Crystal	System	Method	Remark	E_seg(Ce) vs. slab center, negative means segregation is favored [eV per Ce]
unsupported 6-cation-layer (001) slab cleaved from ferroelectric o-ZrO₂ (Pca21)	polar c axis, 1×2 cell, 2 OH⁻ on the P+ face, 2 H⁺ on the P− face and 1 Ce_Zr per 53 Å², Ce in the P− surface cation layer	one-shot HSE06 on r²SCAN+rVV10 orbitals and geometries	the same calculation in r2SCAN+rVV10 missed its lab check	-0.554